DFT results

When (CH)_S in free-standing monolayer 2H-MoS$_{2}$ is calculated with r²SCAN+rVV10 (remark: not checked against measurements), the formation energy when neutral (from graphite, H2 gas and α-S) is 2.79 eV.

When Hf_W in free-standing monolayer 2H-WSe$_{2}$ is calculated with HSE06 (remark: not checked against measurements), the E^f[D^0] with hcp Hf and bcc W as reservoirs is -0.79 eV.

We ran rev-vdW-DF2 on (CH$_{2}$)_S in free-standing monolayer 2H-WS$_{2}$ (remark: not checked against measurements) and found that its formation energy when neutral (from graphite, H2 gas and α-S) is 2.10 eV.